Calculated properties

Ag1 Sc1 Sr1 Te3 (#11), (001) surface, 9.5 Å thick
functional: AM05
electron affinity (EA): 4.01 eV

Al (#213), (001) surface, 10.4 Å thick
functional: DFT-PBEsol
surface formation energy: 1.02 J/m2
experiment: Al (Fm-3m): mean surface energy 0.98 J/m² (solid-vapor surface)

Al1 In1 N3 Sc1 (#10), Pb at the Al position, substitution level 1/4
functional: r2SCAN+rVV10+SOC
theoretical energy gap between occupied and unoccupied states: 0.000 eV

Fr2 I5 Tl3 (#12), neutral Tl vacancy defect (5-fold site), relative to the pure elements, supercell of 30 atoms
functional: TM
remark: doubtful: it includes the strain energy of another functional's geometry
ΔEf: 1.71 eV

Pb2GeBr6 (P-31m)
functional: r2SCAN+rVV10
theoretical band gap: 2.46 eV

β-NaFeO2-type MgSiN₂, Sb at the Mg position, dopant: Sb, 25%
functional: DFT-HSE06
remark: doubtful
largest local magnetic moment (spin contribution): 0.145 μB

Bi3 Sc1 Se6 (#11), (010) surface, 8.0 Å thick
functional: HISS+SOC
theoretical direct gap Eg,dir: 1.329 eV

Cd4 Hg1 S3 Se2 (#160)
functional: Stillinger-Weber (force field)
lowest optical phonon frequency at Γ (imaginary shown as negative): 40.56 cm^-1

Ag1 Ca1 Sb1 (#62), (010) surface, 4.6 Å thick
functional: DFT (LDA)
remark: doubtful: it includes the strain energy of another functional's geometry
surface formation energy: 0.93 J/m2

Bi1 Sb1 Te3 (#160), sheet, 2-layer-thick film
functional: DFT-HSE06
remark: doubtful
ionisation energy: 5.14 eV

Cd2 S1 Se3 Te2 Zn4 (#8)
functional: GW (G₀W₀@r2SCAN)
theoretical band gap: 1.96 eV

Ir2 Rh1 W1 (#38), neutral W vacancy defect (site 1 of 2), relative to the pure elements, supercell of 32 atoms
functional: SevenNet-0 (machine-learned potential)
ΔEf: 3.16 eV

Lu1 P1 Pt5 (#123)
functional: PET-MAD-S 1.6 (machine-learned potential)
cell volume per atom: 16.1 Å^3/atom

Al2 C1 O1 (#122)
functional: DFT-HSE06
theoretical band gap: 2.85 eV

As3 Mg1 P1 (#7)
functional: PET-OMat-S (machine-learned potential)
formation enthalpy: -0.22 eV/atom

Al3 Mo1 Ru4 (#123), neutral Mo vacancy defect, relative to the pure elements, supercell of 32 atoms
functional: SevenNet-l3i5 (machine-learned potential)
ΔEf: 3.00 eV